Sc₂ZrAu₂ (space group P4/mbm, tetragonal) / r2SCAN / unscreened Drude plasma energy: 2.36 eV / lowest bare plasma energy over all polarisations: 2.28 eV / lowest-energy plasmon: 13.20 eV / plasmonic quality factor −ε1/ε2 at 633 nm: 0.37 / percentage of solar radiation absorbed by an opaque slab: 39 % / fraction of daylight transmitted by a 10-nm-thick film: 31 %